formula & space group & case & functional & remark & result & lab value \\
\hline
CoPd3 & P4/mmm, no. 123 & -1% (001) biaxial strain & PBEsol & - & density of electronic states g(E) within roughly 0.2 eV on either side of the Fermi level 1.002 states/eV per atom; spin polarization near the Fermi level -50.90 %; highest spin magnetic moment among all atomic sites 2.039 Bohr magnetons; E_strain 1.733 meV per atom; direction-averaged in-plane stress σ_ip (positive for tension) -2.244 GPa & unstrained CoPd3 (phase not stated): ordered moment = 1.92 μB (for Co, neutron diffraction) \\
Sc2NbB6 & P6/mmm, no. 191 & - & LDA & - & density of electronic states g(E) within roughly 0.2 eV on either side of the Fermi level 0.173 states/eV per atom & - \\
Co2C & Pnnm, no. 58 & -2.4% uniaxial deformation along [100] & HSE06 & - & density of electronic states g(E) within roughly 0.2 eV on either side of the Fermi level 0.456 states/eV per atom; E_strain 4.191 meV per atom; σ (uniaxial, tension positive) -6.200 GPa & - \\
Sc3Pd2Ni & P4/mmm, no. 123 & -2% uniaxial deformation along [110] & HSE06 & - & density of electronic states g(E) within roughly 0.2 eV on either side of the Fermi level 0.488 states/eV per atom; σ (uniaxial, tension positive) -2.633 GPa & - \\
Sr2Au3Si & Pmm2, no. 25 & - & rMS-RPBEl & - & density of electronic states g(E) within roughly 0.2 eV on either side of the Fermi level 0.509 states/eV per atom & - \\
Sc3GaO & P63/mmc & - & r2SCAN+D3(BJ) & doubtful: the average over energy may be far from the value at the Fermi level itself, and can even change the other way & density of electronic states g(E) within roughly 0.2 eV on either side of the Fermi level 0.980 states/eV per atom & - \\
PdCo8 & I4/mmm, no. 139 & - & HSE06 & doubtful: it relaxed to a cell whose proportions differ from the given one's by over 8% & density of electronic states g(E) within roughly 0.2 eV on either side of the Fermi level 0.220 states/eV per atom; spin polarization near the Fermi level -22.35 %; highest spin magnetic moment among all atomic sites 2.208 Bohr magnetons & - \\
Pd2AgSn & Fm-3m & - & r2SCAN+SOC & - & density of electronic states g(E) within roughly 0.2 eV on either side of the Fermi level 0.367 states/eV per atom & - \\
RbAuS & P-6m2, no. 187 & - & HSE06 & - & density of electronic states g(E) within roughly 0.2 eV on either side of the Fermi level 0.038 states/eV per atom & - \\
IrNi2Ag & R-3m, no. 166 & - & r²SCAN & - & density of electronic states g(E) within roughly 0.2 eV on either side of the Fermi level 1.067 states/eV per atom; avg. Fermi velocity v_F 2.973 10⁵ m/s & - \\
Zr4InAl & P-6m2 & - & r²SCAN & - & density of electronic states g(E) within roughly 0.2 eV on either side of the Fermi level 0.945 states/eV per atom & - \\
MgNi2Al & Fm-3m, no. 225 & - & PBEsol & - & density of electronic states g(E) within roughly 0.2 eV on either side of the Fermi level 0.580 states/eV per atom; avg. Fermi velocity v_F 5.662 10⁵ m/s; directionally averaged bare plasma frequency 6.924 eV; ρ_0λ averaged over transport directions 6.961 10⁻¹⁶ Ω m² & - \\
HfNiCuIn & F-43m, no. 216 & -1% (001) biaxial strain & MS0 & - & density of electronic states g(E) within roughly 0.2 eV on either side of the Fermi level 0.398 states/eV per atom; avg. Fermi velocity v_F 4.641 10⁵ m/s; E_strain 1.230 meV per atom; direction-averaged in-plane stress σ_ip (positive for tension) -1.348 GPa & - \\
Fe2SnGe & Fm-3m & on the lattice of Fe2AlGe & PBEsol & - & density of electronic states g(E) within roughly 0.2 eV on either side of the Fermi level 0.583 states/eV per atom; avg. Fermi velocity v_F 1.889 10⁵ m/s; highest spin magnetic moment among all atomic sites 0.000 Bohr magnetons & - \\
Sc2Ni2Si & Immm, no. 71 & -1.5% (001) biaxial strain & PBEsol & - & density of electronic states g(E) within roughly 0.2 eV on either side of the Fermi level 0.827 states/eV per atom; E_strain 5.769 meV per atom; direction-averaged in-plane stress σ_ip (positive for tension) -4.136 GPa & - \\
V2S3Te & P3m1, no. 156 & - & rVV10 & - & density of electronic states g(E) within roughly 0.2 eV on either side of the Fermi level 0.612 states/eV per atom; spin polarization near the Fermi level 38.13 %; G_Hill 17.08 GPa; modulus of elasticity (Hill average) 44.35 GPa; single-crystal elastic constant C11 89.22 GPa; single-crystal elastic constant C12 22.54 GPa & - \\
Ir2Cu2Rh & C2/m, no. 12 & - & PBEsol & doubtful: it relaxed to a cell whose proportions differ from the given one's by over 8% & density of electronic states g(E) within roughly 0.2 eV on either side of the Fermi level 0.971 states/eV per atom; G_Hill 127.1 GPa; modulus of elasticity (Hill average) 329.2 GPa; single-crystal elastic constant C11 508.0 GPa; single-crystal elastic constant C12 177.6 GPa; single-crystal elastic constant C13 154.5 GPa & - \\
PtAl5 & P-3m1, no. 164 & keeping the NiAl5 lattice & OFR2 & - & density of electronic states g(E) within roughly 0.2 eV on either side of the Fermi level 0.363 states/eV per atom & - \\
Mo2WTiSi4 & Pmm2, no. 25 & - & LDA & - & density of electronic states g(E) within roughly 0.2 eV on either side of the Fermi level 0.488 states/eV per atom & - \\
Ir5RhSi4 & C2/m, no. 12 & +2.4% (001) biaxial strain & r²SCAN & - & density of electronic states g(E) within roughly 0.2 eV on either side of the Fermi level 0.221 states/eV per atom; E_strain 25.36 meV per atom; direction-averaged in-plane stress σ_ip (positive for tension) 11.54 GPa & - \\
HfTiAu2 & P4mm, no. 99 & -1.5% (001) biaxial strain & PBEsol & - & density of electronic states g(E) within roughly 0.2 eV on either side of the Fermi level 0.511 states/eV per atom; avg. Fermi velocity v_F 4.462 10⁵ m/s; E_strain 4.880 meV per atom; direction-averaged in-plane stress σ_ip (positive for tension) -2.951 GPa & - \\
TiAlSi & P3212 & - & HISS & - & density of electronic states g(E) within roughly 0.2 eV on either side of the Fermi level 0.442 states/eV per atom & - \\
IrCuPt4 & I422, no. 97 & keeping the IrCuAl4 lattice & HSE06 & - & density of electronic states g(E) within roughly 0.2 eV on either side of the Fermi level 0.666 states/eV per atom & - \\
HgInSbSe & R3m, no. 160 & keeping the HgInAsSe lattice & r²SCAN & - & density of electronic states g(E) within roughly 0.2 eV on either side of the Fermi level 0.029 states/eV per atom & - \\